DFT results

| Formula | Space group | System | Method | Mean radial displacement of the defect's first coordination shell (positive outward) [Å] | Maximum change in position of a host atom [Å] |
|---|---|---|---|---|---|
| Mg3CdSn2O6 | Pm | neutral O vacancy (site 4 of 6), 24-atom cell | HSE06+D3 | 0.035 | 0.158 |
| HgCd5Se4Te2 | Cm | neutral Cd on the Te site (CdTe) (next to 4 Cd), periodic cell with 36 atoms | HSE06 hybrid DFT | 0.009 | 0.777 |
| In4Y3Sr | P4/mmm | neutral Y on the In site (YIn), periodic cell with 32 atoms | r2SCAN meta-GGA | -0.021 | 0.237 |
| NbVO4 | P-6m2 | neutral O monovacancy (v(O)) (4-fold site), periodic cell with 24 atoms | rVV10 | -0.117 | 1.078 |
| L21 InCu2Ti | - | neutral Cu on the In site (CuIn), periodic cell with 32 atoms | r2SCAN meta-GGA | -0.148 | 0.148 |
| CdKFCl2 | P21/m | neutral K monovacancy (VK), periodic cell with 30 atoms | r2SCAN meta-GGA | 0.238 | 0.496 |
| Al3In4As4Sb3 | Imm2 | neutral Al monovacancy (VAl) (site 1 of 3), periodic cell with 28 atoms | r2SCAN meta-GGA | -0.240 | 0.392 |
| Ga4Cu7Au3 | P-1 | neutral Au on the Ga site (AuGa) (next to 4 Au and 6 Cu), periodic cell with 28 atoms | r2SCAN meta-GGA | 0.099 | 0.850 |